First-principles data

formula  symmetry  case  method  energy relative to the unstrained cell [meV/atom]  mean in-plane stress, positive in tension [GPa]
rhombohedral Ca6MgTl  R-3m, rhombohedral  +1.5% biaxial strain in the (0001) plane  SevenNet-l3i5 (machine-learned potential)  1.933  0.588